Computed values

Crystal	Space group	Case	Theory	Remark	Result
isolated Sc atom on a suspended pristine 1T-ZrS₂ monolayer	-	-	rev-vdW-DF2 on r2SCAN+rVV10 geometries	not checked against measurements; assumes that the spin changes freely	barrier to pass through the sheet from where it lands 2.61 eV
interstitial H near the interface of amorphous HfO2 on amorphous In3GaZn2O8	-	5.6 Å into the amorphous HfO2 from interface 2, bonded to 1 Hf + 1 O at charge +1, bonded to 2 Hf at charge -1	TASK	one site in one model; one charge is only metastable; the same calculation in HSE06 missed its lab check	transition level above valence band of amorphous In3GaZn2O8 (+1/-1) 2.72 eV
cubic AlSb	F4̄3m, No. 216	slip by 1/6[11-2] on (111), glide set, on the plane adjacent to a pre-existing intrinsic stacking fault, as in twinning	r²SCAN	-	slip vector length 2.522 Å
O + Hf system (two neutral atoms in free space)	-	most stable electronic state found, E = 0 for the dissociated atoms	scalar-relativistic r2SCAN	not checked against measurements	interaction energy (0.5 Å apart) 842.9 eV; interaction energy (0.6 Å apart) 459.2 eV; interaction energy (0.7 Å apart) 253.5 eV
the aqueous equilibrium [Ru(NH3)2(H2O)4]³⁺ + NH3 ⇌ [Ru(NH3)3(H2O)3]³⁺ + H2O	-	-	LC-ωPBE-D3(BJ)/SMD//B3LYP-D4 with no outer waters	the same calculation in ωB97M-V/SMD missed its lab check; the method's mean absolute error on like measurements is 8.8 log units	log10 of the binding constant at 25 °C 10.8
MoOCl₄(ads) → MoCl₄(ads) + O(ads) on Mo(321) at an O precoverage of 10.8 nm⁻²	-	surface cell area 1.11 nm²	optB88-vdW//rev-vdW-DF2	the same calculation in rev-vdW-DF2 missed its lab check on clean surfaces' barriers; the layer rearranges into a higher form than its reference, and a lower one may exist; the barrier may be far too high, as the top wasn't joined to the reactant; no saddle, as the path falls straight to the products	energy of the proposed path's top relative to the gas-phase reactant -2.71 eV
WF₆* + BH₂* → WF₅* + BH₂F* on W(110)	-	-	rev-vdW-DF2	this method missed its lab check; an adsorbed state has a lower form, perhaps behind a barrier; the path may rise further; only an estimate, as no saddle converged; further bonds break past the saddle	activation barrier from the separately adsorbed reactants 0.37 eV
reaction Rh(acac)3(g) + 3/2 Al(CH3)3(g) → Rh(s) + 3/2 Al(acac)(CH3)2(g) + 3/2 Hacac(g) + 3/4 C2H4(g)	-	Hacac: acetylacetone (enol), acac: acetylacetonate	ωB97M(2) with measured sublimation enthalpies	the same calculation in ωB97M-V missed its lab check	reaction enthalpy at 298 K -3.07 eV
InGaZnO₄ with an amorphous structure	-	reaction Ga-O + H2 → Ga-H + H-O of one molecule with one Ga-O bond, minimum from a search over such bonds	r2SCAN on r2SCAN+rVV10 geometries	barely checked against measurements; a learned potential made the glass; probably about 0.2 eV too low, to judge by coupled cluster on molecules; the search is unsure in glasses with a metal; reducing the cations instead may be far more favourable; the attacked bond doesn't fully break	transition-state energy (relative to the free gas and the empty glass) 1.11 eV
the reaction CHNH2* → NH2* + CH* on Al/Sc-terminated Al3Sc(111)	-	-	harmonic transition-state theory on RPBE//rev-vdW-DF2	-	log10 of the forward rate constant in s⁻¹ (200 °C) 3.0; log10 of the forward rate constant in s⁻¹ (300 °C) 4.9; log10 of the forward rate constant in s⁻¹ (400 °C) 6.2; log10 of the backward rate constant in s⁻¹ (300 °C, per site at unit coverages) 1.3
an isolated pair of neutral V and Xe atoms	-	lowest electronic state found, spin-unrestricted	scalar-relativistic r2SCAN	-	expectation value of S² (0.3 Å apart) 0.75; expectation value of S² (0.35 Å apart) 0.76; expectation value of S² (0.4 Å apart) 3.75; expectation value of S² (0.45 Å apart) 3.76; expectation value of S² (0.5 Å apart) 3.76; expectation value of S² (0.6 Å apart) 3.76
gas-phase reaction SiH2Cl2 → SiCl2 + H2	-	-	transition-state theory on PBE0-D3(BJ)	not checked against measurements	log10 of the high-pressure rate constant in s⁻¹ (200 °C) -19.1; log10 of the high-pressure rate constant in s⁻¹ (300 °C) -13.3; log10 of the high-pressure rate constant in s⁻¹ (400 °C) -9.3
amorphous In-Ga-Zn oxide (In:Ga:Zn = 4:2:3)	-	O atom (bonded to 4 In; 4.00 Å from the defect) at an O vacancy holding two H (charge +2; as one H on metal and a hydroxyl; the missing O was bonded to 3 In and 1 Zn; nearest metals In at 2.0 Å, Zn at 2.1 Å, In at 2.3 Å, In at 2.7 Å and Ga at 3.1 Å)	LAK on r2SCAN geometries	such values missed their lab check; a learned potential made the glass	quadrupole coupling C_Q of ¹⁷O -3.30 MHz
cubic RuAl	Pm3̄m, No. 221	interstitial He (Heᵢ), ground-state configuration, He adjacent to 2 Ru and 4 Al	r²SCAN	rough, from a coarse k-mesh	relaxation volume 9.1 Å³
the Al vacancy on Al-terminated C2/m CuAl(11-1)	-	top atoms shifted to the lowest form found in the cut's own cell, cell with β = 125°	r²SCAN	not checked against measurements; this form of the face wouldn't be stable in equilibrium; the path runs obliquely to this direction	Vineyard attempt frequency (across [1-10]) 27 THz; magnitude of the saddle's imaginary frequency (across [1-10]) 2.5 THz
amorphous indium gallium zinc oxide with an atomic ratio of In:Ga:Zn = 2:3:1	-	O atom (of a hydroxyl; neighbours Ga at 1.91 Å (which has 5 O), In at 2.16 Å (6 O); H at 0.979 Å; 0.98 Å from the defect) at interstitial H (charge +1; as a hydroxyl; nearest metals Ga at 2.4 Å, Ga at 2.7 Å, In at 2.7 Å, Zn at 2.8 Å and Ga at 2.9 Å)	HSE06 ΔSCF on r2SCAN geometries	a learned potential made the glass; without the cell's charged background, about 0.2 eV higher per unit of positive charge	core-level O 1s binding-energy shift (relative to its element's mean in the defect-free film) 1.30 eV